triclinic Ca4Fe9O17 (calcium iron oxide) (#1) by r2SCAN+U (remark: the magnetic order is undecided) => largest atomic moment 3.98 μB, magnetisation 0.00 T, lead of parallel spins over the best other order -96 meV per magnetic atom